Calculated properties

| formula | case | functional | remark | result |
|---|---|---|---|---|
| Co_Al substitutional defect at the coincidence-site interface of RuAl(110) and TiN(111) with Ti termination of TiN | one solute atom per 1.64 nm², matched at 13:21 surface cells, rotated by 11.3°, TiN strained by 1.7% and -1.2% | r2SCAN | not checked against measurements; an idealized interface, with no sites tried inside the TiN | energy of the solute at its most stable segregation site minus that on a substitutional site in bulk RuAl -0.28 eV |
| chlorine atom replacing aluminum at the Σ3 [1-10](112) symmetric tilt grain boundary in RuAl of CsCl type | one solute atom per 0.87 nm² | r2SCAN | not checked against measurements; the host has moments that may be an artifact | energy of the solute at its most stable segregation site minus that on a substitutional site in bulk RuAl -0.87 eV |
| P substituting for Ru at the metastable form of the coincidence interface of RuAl(110) with O-terminated α-quartz SiO2(0001) | substituting for Ru 2.6 Å from the interface plane, one solute atom per 1.26 nm², matched at 10:6 surface cells, rotated by 0°, SiO2 strained by 1.1% and -1% | r2SCAN | not checked against measurements; an idealized interface, with no sites tried inside the SiO2; the partner has distorted; the clean interface may be only metastable; the host has moments that may be an artifact; the interface was relaxed in a higher electronic state | segregation energy relative to a substitutional site in bulk RuAl (negative = favorable segregation) -3.31 eV |